DFT results

SnSi5C6 in P3m1, no. 156 by DFT (PBEsol) -> static ε_r 11.1
Zn2TiO4 (zinc orthotitanate) in Imma, no. 74 by hybrid DFT (HSE06) -> theoretical band gap 3.27 eV; vs lab value: Zn2TiO4 (cubic inverse spinel, Fd-3m): optical gap 3.44 eV (direct Tauc plot, phase assigned within multiphase powder, diffuse reflectance Tauc plot)